DFT results

With ωB97M-V//r2SCAN+rVV10 with a CCSD(T) cluster correction, we obtain for the etch step (*CH2)(*O)2SiF + HF(g) → (*O)2SiF2 + *CH3 (HF breaking the Si-C back bond; CH2 in place of one of the site's O neighbours) on hydroxylated α-cristobalite SiO₂(101) with 4.9 single silanols per nm² (1.63 nm^2 surface supercell) (remark: not checked against measurements) a pre-reaction adsorption energy, negative for a bound state of -0.62 eV and an energy of the product relative to the separated reactants of -0.58 eV.
Calculations on the ligand transfer O* + MoF6 → O-MoF5* + F*, which hands F to a top Hf atom (originally bonded to 6 O) on unmodified (1̄11) face of monoclinic-phase HfO₂ (1.31 nm^2 surface supercell) with rev-vdW-DF2//r2SCAN+rVV10 (remark: not checked against measurements) yield a pre-reaction adsorption energy, negative for a bound state of -2.22 eV, an energy of the product relative to the separated reactants of -2.50 eV and a reaction energy ΔE = E(product) − E(separated reactants), most favorable site found of -3.21 eV.
With RPBE//r2SCAN+rVV10, we obtain for the etch step (*Si)SiHCl2 + HF(g) → *SiH + SiHCl2F(g) (HF breaking the last Si-Si back bond) on Si(111), with one H on each top Si atom (1.15 nm² cell) (remark: not checked against measurements) a pre-reaction adsorption energy (negative = favorable) of -0.02 eV, a relative energy of the separated products (separated reactants = 0) of -1.41 eV, a relative energy of the adsorbed product state (separated reactants = 0) of -1.26 eV and a desorption energy of the gas-phase product of -0.15 eV.
Calculations on the reaction Si3H8(g) → Si2H5* + SiH3* (dissociative adsorption) at the two atoms of one dimer (bare Ge and bare Ge) on otherwise H-covered Si(001)-2×1 (2.36 nm² cell) with rev-vdW-DF2//r2SCAN+rVV10 (remark: not checked against measurements) yield an adsorption energy prior to reaction, negative for binding of -0.56 eV and an E(product) − E(separated reactants) of -2.04 eV.
With HSE06-D3(BJ)//r2SCAN+rVV10, we obtain for the reaction Ge-H* + MoO2Cl2 → Ge-MoO2Cl* + HCl (ligand exchange on a hydrogen-ended surface) on H-terminated Ge(111) with one H per top-layer Ge atom (periodic surface cell, 1.25 nm²) (remark: not checked against measurements) an adsorption energy prior to reaction, negative for binding of -0.52 eV, a reaction energy after desorption of the gaseous product, relative to the separated reactants of 0.10 eV, an energy change from separated reactants to products still adsorbed on the surface of 0.06 eV and a desorption energy of the gaseous product of 0.04 eV.
With HSE06-D3(BJ)//r2SCAN+rVV10 with a ωB97M-V cluster correction, we obtain for the etch step (*N)2(*NH)SnF + HF(g) → (*N)2SnF2···*NH2 (HF adding across the Sn-N back bond (to *NH); Sn in place of the reacting Si atom) on β-Si3N4(0001) with 6.0 NH2 and 6.0 NH per nm² (1.50 nm² cell) (remark: not checked against measurements) a pre-reaction adsorption energy (negative = favorable) of -0.74 eV and an energy change on forming the product from the separated reactants of -1.13 eV.
Calculations on the reaction N2(g) → N2* (addition to dangling bonds; one N atom bonds to each site) at two neighbouring top atoms (bare C and bare C) on otherwise H-covered 4H-SiC(000-1) (0.98 nm² cell) with HSE06-D3(BJ)//r2SCAN+rVV10 (remark: not checked against measurements) yield an adsorption energy prior to reaction, negative for binding of -0.15 eV and an E(product) − E(separated reactants) of -0.02 eV.